DFT results

Compound, System, Theory, Remark, Result
clean (110) facet of Mo, "reaction MoCp2H2 → MoH(C5H5)2* + H* (MoCp2H2 = bis(cyclopentadienyl)dihydridomolybdenum) at a full inhibitor layer of (dimethylamino)trimethylsilane (bound by SiMe3(NMe2) → SiC5H14N* + ½ H2; 2.0 per nm²), less one molecule per cell,, lateral cell area: 1.54 nm²", r2SCAN+rVV10, not checked against measurements, E(adsorbed products) − E(separated reactants) -3.62 eV
the reaction CH3C(C)CH* → CH2C(C)CH* + H* on Ru(10-15), -, rev-vdW-DF2, not checked against measurements, "surface reaction energy ΔE, each adsorbate in its own cell 0.26 eV"